HSEsol gives the (010) surface plane of Ca2Cu2Ga (C2/c) (11.1 Å thick) an electron work function of 3.2 eV.

PBEsol predicts that the (110) surface plane of Rh3PtAl4 (P4/mmm) (6.2 Å thick) has an electron work function of 4.9 eV.

r2SCAN predicts that the (010) surface plane of MnSnSb2O8 (Cmmm) (6.8 Å thick) (remark: not the ground state) has an electron work function of 5.8 eV.

HSEsol gives the (001) surface of UTcC2 (Pnma) (11.0 Å film) an electron work function of 4.9 eV.

r2SCAN gives a (101)-oriented slab of Mg2Y3Sc (~14 Å thick ({301} of the parent tetragonal lattice)) an electron work function of 3.3 eV.

PBEsol predicts that a (100)-oriented slab of BaMnCoP2 (roughly 8 Å in thickness, outermost Mn sites occupied by Ti) has an electron work function of 3.8 eV.

WC predicts that a (010) film of YPtAg (about 14 Å thick (on the ordered crystal's own axes)) has an electron work function of 2.2 eV.

PBEsol predicts that the (10-11) surface plane of Nb6Mn7 (R-3m) (12.4 Å thick) has an electron work function of 4.1 eV.